Calculated properties

Within ωB97X-D3(BJ), gaseous GaMe2Ph (name: dimethyl(phenyl)gallium) is found to have a minimum center–ligand bond length r(Ga–C) of 1.961 angstrom, a maximum Ga–C distance (central atom to ligand) of 1.969 angstrom, a minimum C-Ga-C angle of 118 ° and a largest C–Ga–C bond angle of 124 °. Within ωB97X-D3(BJ), gaseous GaMe3(C2H4)⁺ (doublet, cation of: (ethylene)trimethylgallium) is found to have a minimum center–ligand bond length r(Ga–C) of 1.935 angstrom, a maximum Ga–C distance (central atom to ligand) of 2.579 angstrom, a minimum C-Ga-C angle of 98 °, a largest C–Ga–C bond angle of 149 °, a smallest C-Ga-C2H4 angle of 99 degrees and a largest C-Ga-C2H4 angle of 101 degrees.